DFT results

Formula & Space group & Case & Method & Result \\
\hline
LaRhCoGe2 & I4/mmm & random solid solution & r2SCAN meta-GGA & average Rh–Ge nearest-neighbor distance 2.46 Å; average Co–Ge nearest-neighbor distance 2.38 Å \\
In2.5Ga4.5Te10 & R32 & random solid solution & r²SCAN+rVV10 & average In–Ga nearest-neighbor distance 2.62 Å; average In–Te nearest-neighbor distance 2.81 Å; average Ga–Te nearest-neighbor distance 2.65 Å \\
InxGa1−xN (x = 0.883) & P63mc & random solid solution & r2SCAN meta-GGA & average In–N nearest-neighbor distance 2.16 Å; average Ga–N nearest-neighbor distance 1.99 Å \\
AlxIr1−xF3 (x = 0.75) & R-3c & random solid solution & r2SCAN meta-GGA & average Al–F nearest-neighbor distance 1.81 Å; average Ir–F nearest-neighbor distance 2.00 Å \\
GaxIn1−xSb (x = 0.622) & F-43m & random solid solution & r²SCAN+rVV10 & average Ga–Sb nearest-neighbor distance 2.66 Å; average In–Sb nearest-neighbor distance 2.80 Å \\
Cu3Sb0.625As0.375S4 & I-42m & random solid solution & r2SCAN meta-GGA & average Sb–S nearest-neighbor distance 2.43 Å; average As–S nearest-neighbor distance 2.28 Å \\
MoxHf1−xSe2 (x = 0.95) & R3m & random solid solution & r²SCAN+rVV10 & average Mo–Se nearest-neighbor distance 2.53 Å; average Hf–Se nearest-neighbor distance 2.62 Å \\
SnxHf1−xSe2 (x = 0.259) & P-3m1 & random solid solution & r²SCAN+rVV10 & average Sn–Se nearest-neighbor distance 2.71 Å; average Hf–Se nearest-neighbor distance 2.68 Å \\